Calculated properties

Calculations on Mo₂W₃V₃(100) (Immm) (4.6 Å film) with r²SCAN yield a N(E) within ~0.2 eV of E_F of 1.000 states/eV per atom.
Calculations on Bi₄AuPd₂(10-11) (R-3m) (7.8 Å film) with LDA yield a N(E) within ~0.2 eV of E_F of 0.349 states/eV per atom.
With SOGGA, we obtain for Ta5W4Cu (P4/mmm) a N(E) within ~0.2 eV of E_F of 0.823 states/eV per atom.
Calculations on Sn₃AuCa₃Ge₂ (P-62m) with r²SCAN yield a N(E) within ~0.2 eV of E_F of 0.384 states/eV per atom.
With HSE, we obtain for InCuAgAu(11-20) (P3m1) (6.0 Å film) (remark: doubtful) a N(E) within ~0.2 eV of E_F of 0.275 states/eV per atom.
With HSE, we obtain for Pt₄Rh₄Mo (I4/mmm) a N(E) within ~0.2 eV of E_F of 0.743 states/eV per atom.
Calculations on Pd₈Rh(110) (I4/mmm) (17.4 Å film) with HSE yield a N(E) within ~0.2 eV of E_F of 1.163 states/eV per atom.
Calculations on Zn₂Rh₃Sb(11-20) (P-3m1) (6.5 Å film) with SCAN+rVV10 yield a N(E) within ~0.2 eV of E_F of 0.563 states/eV per atom.
Calculations on Mo₂VB₂ (P4/mbm) with LDA yield a N(E) within ~0.2 eV of E_F of 0.521 states/eV per atom.
Calculations on Ag₈Pd₃(100) (C2/m) (8.6 Å film) with WC yield a N(E) within ~0.2 eV of E_F of 0.265 states/eV per atom.
With GGA-PBEsol, we obtain for Co₅Mn(110) (P4/mmm) (5.2 Å film) a N(E) within ~0.2 eV of E_F of 1.369 states/eV per atom, a spin polarization near the Fermi level of -59.79 % and a largest local magnetic moment (spin contribution) of 3.704 μ_B.
With HSE, we obtain for In₂Ca₂Sr₂N(110) (I4₁/amd) (9.1 Å film) a N(E) within ~0.2 eV of E_F of 0.254 states/eV per atom.
Calculations on CuY₂Te(001) (Cmcm) (8.7 Å film) with HSE yield a N(E) within ~0.2 eV of E_F of 0.571 states/eV per atom.
Calculations on CuNiSc(110) (I4mm) (11.3 Å film) with GGA-PBEsol yield a N(E) within ~0.2 eV of E_F of 0.700 states/eV per atom.
Calculations on Sn₄Pd(100) (P4/nbm) (12.9 Å film) with rev-vdW-DF2 yield a N(E) within ~0.2 eV of E_F of 0.527 states/eV per atom.
With LDA, we obtain for a (11-20)-oriented film of Al₃CuNi (about 8 Å thick) a N(E) within ~0.2 eV of E_F of 0.478 states/eV per atom.